DFT results

We ran transition-state theory on ωB97M-V//r2SCAN+rVV10 on the reaction Ru(C6H6)(chd·H)* + H2 → Ru(chd·H)(H2)* + C6H6 (with the co-reactant's H-H bond parted) on Si(100)-(2×1), with one H on each dimer atom, carrying the product of Si-H* + Ru(C6H6)(chd) → Si-Ru(C6H6)(chd·H)* (1.18 nm² cell, gas at 10 Pa) (remark: not checked against measurements; a higher saddle may lie on the way; a lower path may exist; with estimated vibrations) and found that its log10(r_net / s⁻¹) per site at 150 °C, competing reactions neglected is -9.3, its log10(r_net / s⁻¹) per site at 250 °C, competing reactions neglected is -6.8, its log10(r_net / s⁻¹) per site at 350 °C, competing reactions neglected is -5.0 and its log10(r_net / s⁻¹) per site at 450 °C, competing reactions neglected is -3.7.